crystal; system; theory; remark; quadrupole coupling C_Q of ¹⁷O [MHz]
a-InGaZnO4 obtained at a quenching rate of 270 K ps⁻¹; "O atom (bonded to 1 In, 1 Ga and 1 Zn; 3.59 Å from the defect) at interstitial H (charge +1; as a hydroxyl; nearest metals Ga at 2.3 Å, Zn at 2.5 Å, Zn at 2.6 Å, Ga at 2.6 Å and Zn at 2.8 Å)"; LAK on r2SCAN geometries; "such values missed their lab check; a learned potential made the glass; includes a lasting rearrangement of the glass"; 4.63